First-principles data

YGa6As7 in R3m by HSE06 => volume 24.2 Å³/atom
Cr1 Si4 Ta1 Ti4 in P3m1, #156 by HSE06 => net moment 0.34 μB/atom
ordered Cd0.75Zn0.25S0.75Te0.25 in P3m1, #156, under 4 GPa by r2SCAN0 => theoretical band gap 1.62 eV
Cs2 H5 Ni1 in P4/mmm, #123 by HSE06 => energy of formation -0.17 eV/atom
C1 Cl1 N1 in I4mm, #107, under 1.5 GPa by BLYP+D3 => theoretical band gap 4.58 eV
Cu6 Mn1 Rh1 in Fmmm, #69 by PBEsol => volume 12.0 Å³/atom
Hf2 S10 Sn2 Zr1 in P-3m1, #164, keeping the Hf2ZrSn2Se10 lattice by HSE06+D3(BJ) => theoretical band gap 1.96 eV
Ge1 Sb2 Se2 Te2 in R-3m, #166 by WC => density of states within about 0.2 eV of the Fermi level 0.460 states/eV per atom
FeCo2Ir2ZnGa2 in P4mm by optB88-vdW => density of states within about 0.2 eV of the Fermi level 0.317 states/eV per atom, spin polarisation near the Fermi level -4.22 %, largest spin moment on one atom 2.883 μB
S1 Se1 V1 in Cm, #8 by r2SCAN+D3(BJ) => largest spin moment on one atom 1.067 μB
ordered Cu3VS2Te0.5Se1.5 in Cm, #8, +1% equibiaxial strain in (001), other strain components zero by r2SCAN => hole mass (harmonic mean over directions) 0.586 m_e, energy relative to the unstrained cell 0.994 meV/atom, mean in-plane stress, positive in tension 0.960 GPa
MgY2SiSe6 in R-3 by r2SCAN => hole mass (harmonic mean over directions) 0.301 m_e
Co2 Ga3 Mn1 in P4/mmm, #123 by HSE06 (remark: doubtful) => bulk modulus 112 GPa
Cs2PbHgCl6 in Fm-3m, -3.6% uniaxial strain along [111] by r2SCAN (remark: doubtful) => mean electron mass 0.29 m_e
Fe1 Ga1 Mo2 N1 in P4/mmm, #123, keeping the Cr2FeGaN lattice by r2SCAN (remark: doubtful: a control may not isolate what it is meant to, or may not be quite as described) => bulk modulus 276 GPa
Cu3 Nb2 Ru1 in P6_3/mmc, #194 by HSE06 => elastic constant C33 298.6 GPa, elastic constant C44 67.59 GPa, Poisson's ratio (Hill average) 0.389, longitudinal speed of sound in a polycrystal 5.211 km/s, transverse speed of sound in a polycrystal 2.225 km/s, elastic Debye temperature 310.1 K